{"compound": "NiO2", "space_group": "I41/amd", "method": "rev-vdW-DF2", "density of electronic states g(E) within roughly 0.2 eV on either side of the Fermi level [states/eV per atom]": 0.640, "energy difference ΔE with respect to the P-3m1 phase [meV per atom]": 194.1}